Simulation summary

- Ba₃Pd₂Sb₃ [#63]: r²SCAN+rVV10 formation energy -1.06 eV per atom
- Cu₂MgI₄ [#111]: r²SCAN+rVV10 formation energy -0.58 eV per atom
- BiBr₁₁ [#2]: r²SCAN+rVV10 formation energy -0.17 eV per atom
- GaGePo [R-3m]: r²SCAN+rVV10 formation energy -0.15 eV per atom
- Ba2AsTe4 [P21/m]: r²SCAN+rVV10 formation energy -1.13 eV per atom
- LiSiTe₂ [#2]: r²SCAN+rVV10 formation energy -0.52 eV per atom
- Na₂PbAt₄ [#65]: r²SCAN+rVV10 formation energy -0.96 eV per atom
- RbLiMoCl₆ [#5]: r²SCAN+U+rVV10 formation energy -1.57 eV per atom
- CuP₂Se₆ [#15]: r²SCAN+rVV10 formation energy -0.03 eV per atom
- NbW3(PO4)6 [P1]: r²SCAN+U formation energy -2.42 eV per atom
- Tl₂NdTbS₄ [#10]: r²SCAN+rVV10 formation energy -1.70 eV per atom
- Ca₃Rh₂As₂ [#57]: r²SCAN formation energy -1.04 eV per atom
- Sc₆PdAs₂S₃ [#12]: r²SCAN formation energy -1.69 eV per atom
- Sc6P2S [P21/c]: r²SCAN formation energy -1.23 eV per atom
- Ag₆Au₂Al [#12]: r²SCAN formation energy -0.07 eV per atom
- CdSbI [#11]: r²SCAN+rVV10 formation energy -0.35 eV per atom
- MgCoSn₂ [#63]: r²SCAN formation energy 0.00 eV per atom
- CsNdZnSe₃ [#63]: r²SCAN+rVV10 formation energy -1.64 eV per atom
- C₁₀H₁₈N₂O₇Zn [#2]: r²SCAN+rVV10 formation energy -0.58 eV per atom
- La2RhIr3P4 [P-4m2]: r²SCAN formation energy -1.17 eV per atom
- Y₄RuAl₁₂ [#229]: r²SCAN formation energy -0.53 eV per atom
- DyIrGe₂ [#71]: r²SCAN formation energy -0.88 eV per atom
- Yb(BH₄)₂ [#70]: r²SCAN formation energy -0.39 eV per atom
- SrCaAu [#107]: r²SCAN formation energy -0.56 eV per atom
- Sc₃Ag₂In₄ [#12]: r²SCAN formation energy -0.40 eV per atom
- Sc3NbRh4 [P4/mmm]: r²SCAN formation energy -0.86 eV per atom
- PbNiSi2O6 [C2/c]: r²SCAN+U formation energy -2.39 eV per atom
- CsRbSn₂Bi₂ [#156]: r²SCAN+rVV10 formation energy -0.37 eV per atom
- Ba₅Pt₂Sn [#140]: r²SCAN formation energy -0.76 eV per atom
- CaRhN [P42/mmc]: r²SCAN formation energy -0.72 eV per atom
- Ho₅Tc₂O₁₂ [#12]: r²SCAN formation energy -3.23 eV per atom
- Au3HfTe4 [P-43m]: r²SCAN+rVV10 formation energy -0.35 eV per atom